Simulation summary

Formula; Space group; System; Theory; Theoretical band gap [eV]
Ba2Mg2Sb3; C2/m; +0.5% uniaxial strain along [001]; DFT-HSE06; 0.75
orthorhombic HgScAu; Cmcm, orthorhombic; -; HISS; 0.00